DFT results

| crystal | symmetry | theory | result |
|---|---|---|---|
| tetragonal NaMg4V3O12 | I-42d | r²SCAN | C11 210 GPa; C12 94.2 GPa; C13 81.0 GPa; C33 149 GPa; C44 61.5 GPa; C66 65.2 GPa |
| orthorhombic MgScO(BO3) | Pmc21 | r²SCAN | C11 226 GPa; C12 86.7 GPa; C13 79.5 GPa; C22 294 GPa; C23 107 GPa; C33 288 GPa |